Calculated properties

α-quartz SiO2 in No. 154, F–S defect pair (F_i–S_O), charge 0, C1 symmetry, atom: the defect's F, with 1 Si as neighbours by DFT-r2SCAN → single-atom (Einstein) wavenumber (stiffest axis, with all other atoms held) 717 cm-1, single-atom (Einstein) wavenumber (middle axis, with all other atoms held) 288 cm-1, single-atom (Einstein) wavenumber (softest axis, with all other atoms held) 261 cm-1
α-Al2O3, Ge–C defect pair (Ge_Al–C_O), charge -1, C1 symmetry, atom: the defect's C, with 1 Ge and 3 Al as neighbours by DFT-r2SCAN → single-atom (Einstein) wavenumber (stiffest axis, with all other atoms held) 1028 cm-1, single-atom (Einstein) wavenumber (middle axis, with all other atoms held) 876 cm-1, single-atom (Einstein) wavenumber (softest axis, with all other atoms held) 608 cm-1
4H-SiC, F–C defect pair (F_C–C_Si), 4H polytype, charge -1, Cs symmetry, atom: the defect's F, with 1 Si as neighbours by DFT-r2SCAN → single-atom (Einstein) wavenumber (stiffest axis, with all other atoms held) 647 cm-1, single-atom (Einstein) wavenumber (middle axis, with all other atoms held) 322 cm-1, single-atom (Einstein) wavenumber (softest axis, with all other atoms held) 187 cm-1
monoclinic HfO2, Mg–C defect pair (Mg_Hf–C_O), charge -2, at a 3-fold site of O, C1 symmetry, atom: the defect's C, with 1 O and 3 Hf as neighbours by PBEsol at r2SCAN's lattice → single-atom (Einstein) wavenumber (stiffest axis, with all other atoms held) 753 cm-1
monoclinic ZrO2 in P21/c, N on O's site next to Ta on Zr's site, charge 0, at a 4-fold site of O, C1 symmetry, atom: the defect's N, with 1 Ta, 3 Zr and 3 O as neighbours by HSE06 at r2SCAN's lattice → single-atom (Einstein) wavenumber (stiffest axis, with all other atoms held) 695 cm-1
bixbyite In2O3 in Ia-3, C on O's site next to interstitial H, charge -1, C1 symmetry, atom: the defect's C, with 1 H and 4 In as neighbours by DFT-r2SCAN → single-atom (Einstein) wavenumber (stiffest axis, with all other atoms held) 932 cm-1, single-atom (Einstein) wavenumber (middle axis, with all other atoms held) 661 cm-1, single-atom (Einstein) wavenumber (softest axis, with all other atoms held) 512 cm-1
Si2N2O in Cmc21, O on N's site, charge +1, C1 symmetry, atom: the defect's O, with 3 Si as neighbours by HSE06 at r2SCAN's lattice → single-atom (Einstein) wavenumber (stiffest axis, with all other atoms held) 658 cm-1
diamond cubic Si in No. 227, N–Ge defect pair (N_i–Ge_Si), charge -1, C1 symmetry, atom: the defect's N, with 2 Si as neighbours by DFT-r2SCAN → single-atom (Einstein) wavenumber (stiffest axis, with all other atoms held) 1099 cm-1, single-atom (Einstein) wavenumber (middle axis, with all other atoms held) 354 cm-1, single-atom (Einstein) wavenumber (softest axis, with all other atoms held) 120 cm-1
wurtzite AlN, H–Ti defect pair (H_i–Ti_Al), charge 0, Cs symmetry, atom: the defect's H, with 1 Ti and 2 Al as neighbours by DFT-r2SCAN → single-atom (Einstein) wavenumber (stiffest axis, with all other atoms held) 1814 cm-1, single-atom (Einstein) wavenumber (middle axis, with all other atoms held) 1435 cm-1, single-atom (Einstein) wavenumber (softest axis, with all other atoms held) 1233 cm-1
beta-Si3N4, vacancy–O defect pair (V_N–O_N), charge -1, Cs symmetry, atom: the defect's O, with 2 Si as neighbours by HSE06 at r2SCAN's lattice → single-atom (Einstein) wavenumber (stiffest axis, with all other atoms held) 864 cm-1
ordered Hf0.5Zr0.5O2 in No. 7, Ta–N defect pair (Ta_Hf–N_O), polar orthorhombic phase, Hf and Zr in alternate (001) planes, charge 0, at a 4-fold site of O, C1 symmetry, atom: the defect's N, with 1 Ta, 2 Zr, 1 Hf and 4 O as neighbours by DFT-r2SCAN → single-atom (Einstein) wavenumber (stiffest axis, with all other atoms held) 703 cm-1, single-atom (Einstein) wavenumber (middle axis, with all other atoms held) 612 cm-1, single-atom (Einstein) wavenumber (softest axis, with all other atoms held) 517 cm-1
α-GaN, H–vacancy defect pair (H_i–V_Ga), charge -1, C1 but nearly Cs symmetry, atom: the defect's H, with 1 N as neighbours by DFT-r2SCAN → single-atom (Einstein) wavenumber (stiffest axis, with all other atoms held) 3170 cm-1, single-atom (Einstein) wavenumber (middle axis, with all other atoms held) 1024 cm-1, single-atom (Einstein) wavenumber (softest axis, with all other atoms held) 953 cm-1
InGaZnO4 in No. 10, vacancy–N defect pair (V_In–N_O), Ga and Zn ordered in rows, charge +4, C1 symmetry, atom: the defect's N, with 3 O as neighbours by DFT-r2SCAN (remark: the structure may be metastable in r2SCAN) → single-atom (Einstein) wavenumber (stiffest axis, with all other atoms held) 1277 cm-1, single-atom (Einstein) wavenumber (middle axis, with all other atoms held) 1058 cm-1, single-atom (Einstein) wavenumber (softest axis, with all other atoms held) 683 cm-1